Crystal & Symmetry & Functional & Result \\
\hline
monoclinic La2IrAuGa & P21/m, no. 11 & r²SCAN & Au 5d PDOS per atom integrated over occupied states 9.5; centroid of the occupied Au 5d PDOS (EF = 0) -4.89 eV; Ga 4s PDOS per atom integrated over occupied states 1.3; centroid of the occupied Ga 4s PDOS (EF = 0) -6.35 eV; Ga 4p PDOS per atom integrated over occupied states 2.1; centroid of the occupied Ga 4p PDOS (EF = 0) -2.82 eV \\
triclinic C17H13FO4S & P-1, no. 2 & r2SCAN+rVV10 & mean atoms-in-molecules (AIM) basin volume for C 9.3 Å^3; mean atoms-in-molecules (AIM) basin volume for H 6.2 Å^3; mean atoms-in-molecules (AIM) basin volume for O 15.2 Å^3; mean atoms-in-molecules (AIM) basin volume for S 15.6 Å^3; mean atoms-in-molecules (AIM) basin volume for F 16.1 Å^3 \\
Pb2P3O10 & Cm & r²SCAN & real part ε1 of the complex permittivity for 633 nm light 2.5; absorptive part ε2 of the complex permittivity for 633 nm light 1.0 \\
orthorhombic Fr2Pt3S4 & Fmmm, no. 69 & r2SCAN+rVV10 shifted to the HSE06 gap & RI (long-wavelength limit) 2.48; high-frequency dielectric constant ε∞ 6.16; index of refraction n for 589 nm light 2.67; birefringence in the long-wavelength limit 0.160; Δn at 589 nm 0.148; νd 8.7 \\
Mg2PSe & Cmmm & r²SCAN & EFG tensor eigenvalue Vzz for P 10.4 ×10²¹ V/m²; asymmetry parameter of the electric field gradient at P 0.34; EFG tensor eigenvalue Vzz for Se 5.63 ×10²¹ V/m²; asymmetry parameter of the electric field gradient at Se 0.85 \\
monoclinic La2Cu2Au & C2/m, no. 12 & r²SCAN & La 5d PDOS per atom integrated over occupied states 2.3; centroid of the occupied La 5d PDOS (EF = 0) -2.07 eV; La 4f PDOS per atom integrated over occupied states 0.2; centroid of the occupied La 4f PDOS (EF = 0) -1.98 eV; Cu 3d PDOS per atom integrated over occupied states 9.7; centroid of the occupied Cu 3d PDOS (EF = 0) -3.04 eV \\
Fr2PtSe2 & Immm & r2SCAN+rVV10 shifted to the HSE06 gap & calculated blueshift of the absorption onset from the bandgap 0.62 eV; lowest photon energy with direct absorption coefficient α_dir ≥ 10 μm⁻¹ 3.11 eV; 589 nm absorption coefficient due to k-conserving transitions 0.00 per μm; ideal solar cell efficiency for a 0.5 μm thick absorber with direct absorption only 9.1 % \\
orthorhombic Ta3NbW4 & Pmmm, no. 47 & r²SCAN & bulk elastic modulus 252 GPa \\